At the DFT-PBEsol level, BaIr2P2 (I4/mmm) (r²SCAN geometry) shows an average Fermi velocity of 5.43 ×10⁵ m/s.
At the r2SCAN+SOC level, Au2Al (Pnma) (r²SCAN geometry, b < a < c setting) shows an average Fermi velocity of 10.4 ×10⁵ m/s.
At the r2SCAN+SOC level, hexagonal close-packed osmium (r²SCAN geometry) shows an average Fermi velocity of 7.95 ×10⁵ m/s.
According to LAK, LuOs3B2 (P6/mmm) (r²SCAN geometry) has an average Fermi velocity of 4.99 ×10⁵ m/s.
At the DFT-HSE06 level, LiPt (P-6m2) (r²SCAN geometry) shows an average Fermi velocity of 11.4 ×10⁵ m/s.
At the DFT-r2SCAN level, SrCu2Sb2 (P4/nmm) (r²SCAN geometry) shows an average Fermi velocity of 8.72 ×10⁵ m/s.
According to DFT-r2SCAN, Mg3TiNi2 (Fd-3m) (r2SCAN structure) has an average Fermi velocity of 3.33 ×10⁵ m/s.
At the LAK level, BaSn5 (P6/mmm) (r2SCAN structure) shows an average Fermi velocity of 11.6 ×10⁵ m/s.
At the r2SCAN+SOC level, HfRhSn (P-62c) (r²SCAN geometry) shows an average Fermi velocity of 2.73 ×10⁵ m/s.
According to r2SCAN+SOC, PbNb3S6 (P63/mcm) (r²SCAN geometry) has an average Fermi velocity of 3.62 ×10⁵ m/s.
At the DFT-r2SCAN level, Ni2SbTe2 (P63/mmc) (r²SCAN geometry) (remark: without dispersion, so weakly bound layers or chains may lie too far apart) shows an average Fermi velocity of 5.01 ×10⁵ m/s.
At the DFT-HSE06 level, LiPt3B (P-62m) (r²SCAN geometry) shows an average Fermi velocity of 8.63 ×10⁵ m/s.